Q: What does DFT-r2SCAN give for Ti5P3(011) (Pnma)?
A: The work function Φ is 4.01 eV.

Task: estimate the DFT-r2SCAN result for Mn2FeSi(110) (F-43m).
Answer: work function Φ 4.74 eV

Q: What does DFT-r2SCAN give for Nb6OsPt(201) (Pm-3)?
A: The work function Φ is 4.12 eV.

Task: estimate the DFT-r2SCAN result for the (111) surface of WMo (Cmmm).
Answer: work function Φ 4.72 eV

Q: What does DFT-r2SCAN give for V5Ge3B(21-30) (P6_3/mcm)?
A: The work function Φ is 4.68 eV.

Q: What does DFT-r2SCAN give for MgNi4O6(130) (Cmcm)?
A: The work function Φ is 4.75 eV.

Task: estimate the DFT-r2SCAN result for La4SiO2(107) (I4/mmm).
Answer: work function Φ 2.80 eV

Q: What does DFT-r2SCAN give for L11 PdPt(02-21)?
A: The work function Φ is 5.31 eV.

Task: estimate the r2SCAN+rVV10 result for the (061) surface of Ca3Au2Bi2 (Cmmm).
Answer: work function Φ 3.58 eV

Q: What does r2SCAN+rVV10 give for Bi2Ir2O7(100) (Fd-3m)?
A: The work function Φ is 4.76 eV.

Q: What does DFT-r2SCAN give for HfMoZn4(100) (F-43m)?
A: The work function Φ is 4.28 eV.

Q: What does DFT-r2SCAN give for ScTa2C3(103) (Immm)?
A: The work function Φ is 3.62 eV.